{"compound": "orthorhombic InVSe4", "space_group": "Pmn21", "system": "2D sheet, thickness 1 layer", "method": "LDA", "remark": "doubtful", "work function [eV]": 5.68}
{"compound": "L12 ZrIr3(111)", "system": "film thickness 11.5 Å", "method": "BLYP", "work function [eV]": 4.05}
{"compound": "orthorhombic Nb2AsP(010)", "space_group": "Imm2", "system": "film thickness 6.9 Å", "method": "LDA", "work function [eV]": 4.86}
{"compound": "orthorhombic NbMo2(100)", "space_group": "Fmmm", "system": "film thickness 4.8 Å", "method": "LDA", "work function [eV]": 4.19}